First-principles data

With PBEsol, Reuss's bound at 300 K, we obtain for monoclinic Ir$_{3}$Rh$_{6}$Ti (C2/m, #12) a PBEsol Reuss bulk modulus K$_{R}$ at 300 K of 294.4 GPa.